First-principles data

Compound  Symmetry  System  Theory  Result
In4Al2P5Sb  Pm  -3% uniaxial strain along [001]  PBEsol  conduction-band effective mass 0.10 m_e
Ta2NbN3  P-62m  -  r²SCAN  E_form -1.36 eV atom⁻¹